DFT results

Compound & Symmetry & System & Method & Remark & Theoretical band gap [eV] & experiment \\
\hline
BaPbZr$_2$O$_6$ & Amm2 & under biaxial strain of -1.2% in the (001) plane & HSE06@PBE & doubtful: the step to a band edge, which was taken from another method's bands, may not hold here & 4.79 & - \\
CuZr & Cm & ε_[100] = +2.4%, uniaxial & DFT (PBEsol) & - & 0.00 & - \\
Hf$_2$ZrTiO$_8$ & Cmm2 & ε = -3% along [100], all other strain components zero & DFT (PBE) & - & 2.58 & - \\
Pt$_4$Ni$_2$CuAgAl$_8$ & Imm2 & under biaxial strain of +1% in the (001) plane & r2SCAN meta-GGA & - & 0.00 & - \\
RhCoAl2 & P4/mmm & - & LDA (VWN) & - & 0.00 & - \\
ScInN2 & P4/mmm & - & GW (G0W0 from PBE) & - & 0.84 & - \\
LaGaAlSb$_3$ & P3m1 & - & PBE+D3(BJ) & - & 0.35 & - \\
LaYNb2O8 & C2 & +4.5% biaxial strain in the (010) plane & DFT-LDA & - & 3.34 & - \\
MnAuNiIn & P4$_2$/mmc & - & DFT (PBEsol) & - & 0.00 & - \\
LiBeN & P21/c & - & HSE06@PBE & - & 3.90 & - \\
Ga4P3As & Cm & +3% uniaxial strain along [010], other dimensions held & HSE06@PBE & - & 1.63 & GaP0.75As0.25 (alloy, F-43m): band gap = 2.12 eV (300 K, indirect, single-crystal epitaxial film, optical measurement) \\
HfTiO4 & P-421m & - & r2SCANh & - & 3.64 & HfTiO4 (orthorhombic, Pbcn): optical gap = 3.42 eV (film, annealed, indirect allowed transition, XPS Hf:Ti 0.38:0.62, optical absorption) \\